According to r²SCAN+rVV10, the reaction Si-Si + HF → Si-F + H-Si of one molecule with one Si-Si bond in hydrogenated amorphous silicon carbide (SiC:H) with 42% H (modelled as Si40C44H60) (at one 2.4 Å bond picked for a low transition state, with the attacked Si bonded to 3 C and 1 Si, and the leaving Si to 3 C and 1 Si at angles of 96°, 101° and 118° to the bond) (remark: this method missed its lab check on reaction energies; the glass is a bond-switching model) has an overall reaction energy from the free gas molecule and guest-free glass to the product (negative if downhill) of -0.95 eV.

At the r2SCAN level, an isolated 3.1 nm thick (111) slab of Cu (Fm-3m) (15 atomic layers, 300 K, current along [10-1], by projection on atomic spheres) shows a fraction of the ballistic conductance carried by layer 1 from the top of 6.9 %, a fraction of the ballistic conductance carried by layer 2 from the top of 6.5 %, a fraction of the ballistic conductance carried by layer 3 from the top of 6.7 %, a fraction of the ballistic conductance carried by layer 4 from the top of 6.6 %, a fraction of the ballistic conductance carried by layer 5 from the top of 6.7 % and a fraction of the ballistic conductance carried by layer 6 from the top of 6.7 %.

At the HSE06 ΔSCF on r²SCAN+rVV10 geometries level, a C atom (bonded to 2 H and C, and to Si of the surface; one of 2 alike) of intact adsorbed C2H4 on clean Si(100)-p(2×2) surface with asymmetric dimers (coverage 0.85 per nm²) shows a C 1s core ionization energy (relative to the vacuum level of the surface with no adsorbate, calibrated using one experimental peak) of 288.87 eV.

According to RPBE//rev-vdW-DF2, H2 adsorbed on Si-terminated tetragonal MoSi2(112) precovered with 14.5 O per nm² (1.24 nm² cell) (remark: the same calculation in rev-vdW-DF2 missed its lab check on clean surfaces; the surface itself rearranges; the layer has a lower arrangement that the search missed; may include a further rebuilding of the surface) has a chemisorption or physisorption energy (negative if bound) of 0.03 eV and a ΔE_ads relative to the clean surface (positive = weaker adsorption) of 0.01 eV.